Simulation summary

According to r²SCAN, Ga-site Sn (site 3 of 3) in ordered In0.5Ga0.5P (space group P-4m2) (1 in every 8 substituted) has a ΔE_sub of 1.79 eV.
According to HSE, the (101) surface of Rh5AgIn4 (space group P4/mmm) (6.2 Å film) has a density of states within about 0.2 eV of the Fermi energy of 0.371 states/eV per atom.